Calculated properties

When Se incorporated on the Sb sublattice in Ca3NSb (space group P63/mmc) (1 in 6) is calculated with r2SCAN, the lattice parameter along the a axis is 6.813 Å, the unit-cell parameter c is 6.004 Å, the ⟨dNN⟩ (dopant site, 12-fold coordination) is 3.556 Å and the relative variation of the volume per atom is -0.513 %.
We ran PBEsol on Ti2Cu2Al11Ga (space group P1) (close pair) and found that its mean density of states in a window of roughly ±0.4 eV centred on EF is 0.354 states/eV per atom.
When PtCo3Si2 (space group Pmc21) is calculated with r2SCAN, the net magnetization is 0.35 μB per atom.
We ran r2SCAN on Y2RuPt3Ga4 (space group P-4m2) and found that its mean density of states in a window of roughly ±0.4 eV centred on EF is 0.477 states/eV per atom.
We ran r2SCAN on Mg5LaY2 (space group I4/mmm) and found that its lattice parameter along the a axis is 5.335 Å, its unit-cell parameter c is 15.28 Å, its density is 3.347 g/cm3, its mean distance to the closest neighbouring atom is 3.218 Å and its minimum interatomic distance is 3.203 Å.
We ran PBEsol on the (11-20) surface of BaMgAu2Al2 (space group P-3m1) (9.0 Å film) and found that its specific surface energy is 0.91 J m-2.
When Cd incorporated on the Sn sublattice in A15 Mo3Sn (1 in 8) is calculated with PBEsol, the mean density of states in a window of roughly ±0.4 eV centred on EF is 0.565 states/eV per atom.
When the (110) surface of Hf3SiN (space group Cmcm) (12.9 Å film) is calculated with r2SCAN, the specific surface energy is 2.42 J m-2.